First-principles data

| formula | symmetry | functional | remark | result |
|---|---|---|---|---|
| TmPd₂Sn | Fm3̄m | DFT (r2SCAN) | metallic, and in good metals electrons carry most of the heat | electronic thermal conductivity by Wiedemann Franz at 300 K 14 W/(m K); bulk over shear modulus 4.02; longitudinal sound speed 3.87 km/s; transverse sound speed 1.67 km/s; mean sound speed 1.89 km/s; Debye temperature 212 K; minimum lattice thermal conductivity 0.57 W/(m K) |
| Cs₂MgCdBi₂ | P4̄m2 | r2SCAN+rVV10 | - | field gradient Vzz (Cs) -0.88 ×10²¹ V/m²; field gradient's asymmetry (Cs) 0.78; quadrupole coupling size (Cs) 0.073 MHz; highest NQR line (Cs) 0.015 MHz; field gradient Vzz (Mg) -0.066 ×10²¹ V/m²; field gradient's asymmetry (Mg) 0.00 |
| Ca₂Ag₉Zn₃ | C222 | DFT (r2SCAN) | - | states at the Fermi level per eV per atom of its element (Ca 3d) 0.56; states at the Fermi level per eV per atom of its element (Ag 4d) 0.036; states at the Fermi level per eV per atom of its element (Zn 3d) 0.007 |
| V14WFe | Cmmm | DFT (r2SCAN) | - | nearest neighbours (V–V) 2.54 Å; nearest neighbours (V–Fe) 2.56 Å; nearest neighbours (V–W) 2.58 Å |